DFT results

## CaNb2O6 in Pbcn
r²SCAN+rVV10 results
formation energy: -3.17 eV per atom
observed: formation enthalpy = -2675.2 kJ/mol (298 K)